Calculated properties

1. SrSnF6 (11-20) (space group R-3, No. 148), against: CdTe: band alignment (HSE06, as a correction to r2SCAN+rVV10) barrier for electrons from CdTe by HSE06 at the most stable face 0.11 eV, barrier for holes from CdTe by HSE06 at the most stable face 5.65 eV, limiting barrier from CdTe by HSE06 0.11 eV
2. boron oxide (space group R-3, No. 148): DFT-HSE06 calculated band gap 6.44 eV; vs expt.: B2O3 (α, hexagonal, P3121): band gap 9.0 eV
3. Cd9Te7Se2 (space group Cmc21, No. 36): r2SCAN+rVV10 formation energy -0.56 eV per atom
4. Hf6N7 (space group P-3m1, No. 164): DFT-r2SCAN shear modulus 121 GPa, Young's modulus 314 GPa
5. Mg2Rh3Sb2 (space group R3m, No. 160): r2SCAN+rVV10 formation energy -0.63 eV per atom
6. InTa4Se8 (space group R3m, No. 160): DFT-r2SCAN formation energy -0.88 eV per atom
7. Ba4NiO5 (space group Immm, No. 71): DFT-r2SCAN magnetic moment 0.00 μB per atom
8. YCdScTe4 (space group Imma): the study of doping limits (r2SCAN+rVV10, against HSE06's band edges) p-type doping limit above the valence-band top -0.17 eV, n-type doping limit below the conduction-band bottom -0.72 eV